## GaSc2N3 (Immm), +1.2% biaxial strain parallel to (001)
SG4 results
ΔE vs. the undeformed cell: 4.230 meV per atom
avg. in-plane stress (+ = tension): 5.457 GPa

## ordered Sn0.2Si0.8 (Imma)
GFN1-xTB (tight binding) results
cell volume per atom: 23.8 Å³ per atom

## MgCdHg2Te4 (P-42m)
MACE-MPA-0 (machine-learned potential) results
polycrystalline shear modulus in the Voigt-Reuss-Hill approximation: 13.21 GPa
VRH-averaged elastic modulus E: 35.23 GPa
max. Γ phonon freq. (computed cell): 215.4 cm-1
alloy formation enthalpy from the P-43m parent compounds MgCd3Te4 and MgHg3Te4: 0.838 meV per atom
isotropic Poisson ratio (VRH): 0.334
longitudinal wave velocity of the polycrystalline aggregate: 2.977 km/s

## γ-Mg2SiO4, -3.6% biaxial strain parallel to (001)
optPBE-vdW results
ΔE vs. the undeformed cell: 31.43 meV per atom
avg. in-plane stress (+ = tension): -15.21 GPa

## LaLuO3 (P3m1), at 12 GPa
r2SCAN results
calculated minimum vertical band gap: 4.898 eV
experimental value: LaLuO3 (perovskite, Pnma) at ambient pressure: optical gap 5.6 eV

## SnPb3S4 (Amm2), -0.8% biaxial strain parallel to (001)
r2SCAN+rVV10 results
calculated minimum vertical band gap: 1.108 eV

## PtV2Si2 (P4/mbm)
MACE-MPA-0 (machine-learned potential) results
cell volume per atom: 13.7 Å³ per atom

## NbK2AsO6 (Fm-3m)
PET-OMAD-S (machine-learned potential) results
compression modulus: 176 GPa